{"compound": "(100) As1 Y1 Zr1 surface", "space_group": "P4/nmm, No. 129", "system": "8.1 Å thick film", "method": "MS0", "remark": "doubtful: it includes the strain energy of another functional's geometry", "E_surf [J/m^2]": 1.42}
{"compound": "(110) Au1 Ru1 Ta1 surface", "space_group": "I4mm, No. 107", "system": "11.7 Å thick film", "method": "HSEsol", "calculated band gap E_g [eV]": 0.00}
{"compound": "Pd2 Pt1 Sc1", "space_group": "P4/mmm, No. 123", "system": "neutral missing Sc atom, 32-atom cell, chemical potentials of the pure elements", "method": "BEEF-vdW", "remark": "doubtful: it includes the strain energy of another functional's geometry", "ΔE_f [eV]": 4.49}
{"compound": "Ga1 Ir3 Y2", "space_group": "R-3m, No. 166", "system": "neutral Y-on-Ga antisite, 48-atom cell, chemical potentials of the pure elements", "method": "OFR2", "remark": "doubtful: it includes the strain energy of another functional's geometry", "ΔE_f [eV]": 1.49}
{"compound": "Cd1 Pb2 Se2 Te1", "space_group": "Immm, No. 71", "system": "neutral missing Te atom, 30-atom cell, chemical potentials of the pure elements", "method": "DFT-PBEsol", "ΔE_f [eV]": 1.83}
{"compound": "zinc-blende ZnS", "space_group": "F-43m", "system": "Rh substituting for Zn, 3.7% Rh", "method": "DFT-PBEsol", "net magnetic moment of the simulation cell (spin only) [Bohr magnetons]": 3, "largest local spin magnetic moment μ_spin [Bohr magnetons]": 1.481}
{"compound": "KLiTa2O6", "space_group": "R3", "method": "SevenNet-l3i5+D3(BJ) (machine-learned potential)", "remark": "doubtful: the cell and its end members may not have kept one structure", "formation energy referenced to the R3c phases of LiTaO3 and KTaO3 [meV per atom]": 62.53}
{"compound": "TaNbIn", "space_group": "I4mm", "method": "DFT-HSE06", "electronic DOS in a window of about ±0.2 eV centered on the Fermi energy [states/eV per atom]": 0.531, "average electron speed at the Fermi level [10⁵ m/s]": 5.058}
{"compound": "(11-20) In2 Ir1 Mg4 Pd1 surface", "space_group": "P-6m2, No. 187", "system": "11.5 Å thick film", "method": "DFT-HSE06", "remark": "doubtful: it includes the strain energy of another functional's geometry", "E_surf [J/m^2]": 1.05}
{"compound": "Ca2AgGaN", "space_group": "P21/m", "system": "(010) surface, 5.4 Å film", "method": "DFT-PBEsol", "E_vac − E_F [eV]": 2.95}
{"compound": "(110) Ba1 Ni1 Sn1 surface", "space_group": "P2_13, No. 198", "system": "9.7 Å thick film", "method": "DFT-HSE06", "electronic DOS in a window of about ±0.2 eV centered on the Fermi energy [states/eV per atom]": 0.309}
{"compound": "Ag4 Se4 Si1", "space_group": "Cm, No. 8", "system": "Pb atom occupying an Ag lattice site (site 2 of 3), 1 out of 16", "method": "r2SCAN-L", "remark": "doubtful: it includes the strain energy of another functional's geometry", "ΔE_sub [eV]": 0.01}